Task: estimate the PET-OMat-S (machine-learned potential) result for a (110)-oriented surface of cubic LaH₃ (9.7 Å film).
Answer: surface energy σ 0.79 J m⁻²

Q: What does PBE give for a (0001)-oriented surface of rhombohedral In₂O₃ (7.3 Å film)?
A: The calculated minimum direct band gap is 1.450 eV.
In experiments on bulk In2O3 (cubic, Ia-3), the band gap is 2.8 eV.

Q: What does SCAN give for a neutral Re interstitial in MoRe3S4Te4 (R3m) (48-atom cell)?
A: The electronic density of states near the Fermi level (within about 0.4 eV) is 0.199 states/eV per atom.

Task: estimate the PBE+D3(BJ) result for a neutral As-on-In antisite in InAlPAs (R3m, no. 160) (28-atom cell, from the pure elements) (remark: doubtful: it includes the strain energy of another functional's geometry).
Answer: E_f 1.41 eV

Task: estimate the PBEsol result for Y₄AgHg₂In (R3̄m, no. 166).
Answer: electronic density of states near the Fermi level (within about 0.2 eV) 1.042 states/eV per atom

Q: What does BLYP give for the (11-20) surface of Ga3Al2P4As (R3m) (7.9 Å film)?
A: The ionization potential (IP) is 5.03 eV.

Q: What does HSE06@PBE give for the (110) surface of rock-salt CsF (Fm-3m) (12.6 Å film)?
A: The ionization potential (IP) is 6.85 eV.

Task: estimate the WC result for a (110)-oriented surface of HfZrO₄ (I4₁/a, no. 88) (7.1 Å film) (remark: doubtful: it includes the strain energy of another functional's geometry).
Answer: surface energy σ 1.24 J m⁻²

Task: estimate the optB88-vdW result for a Hf atom occupying a Zr lattice site in ZrTiSi₂ (Pmc2₁, no. 26) (12.5% Hf).
Answer: electronic density of states near the Fermi level (within about 0.4 eV) 0.386 states/eV per atom

Task: estimate the rSCAN result for a (100)-oriented surface of LiAgF₂ (Pmn2₁, no. 31) (7.8 Å film).
Answer: electron affinity 4.63 eV

Task: estimate the AM05 result for a (100)-oriented surface of TiVO₄ (Cmmm, no. 65) (13.0 Å film).
Answer: net magnetization 0.17 μB per atom

Q: What does r2SCAN give for LaPtGa (P6̄2m, no. 189)?
A: The mass per unit volume is 10.31 g/cm3, the nearest-neighbor distance averaged over all atoms is 2.849 Å, the length of lattice vector a is 7.343 Å, the cell length c is 4.178 Å and the average bond length from Ga to its 12 closest atoms is 3.100 Å.

Q: What does PBE give for a Sb atom occupying a Se lattice site (next to 2 Mo and 1 W) in a sheet of W₂MoS₄Se₂ (1 in 6) (remark: doubtful)?
A: The electron work function is 5.70 eV.

Task: estimate the PBE result for Ir₃Pd₂Ni₃Si₄ (Pm, no. 6).
Answer: formation energy -0.52 eV atom⁻¹

Q: What does PBE give for La3Pb7 (Cmmm)?
A: The electronic density of states near the Fermi level (within about 0.2 eV) is 0.507 states/eV per atom.

Q: What does PET-OMat-S (machine-learned potential) give for a (001)-oriented surface of bcc Fe (5.6 Å film)?
A: The surface energy σ is 2.65 J m⁻².
In the lab, Fe (δ, Im-3m) shows a mean surface energy of 1.91 J/m² (at melting point, in argon, zero creep).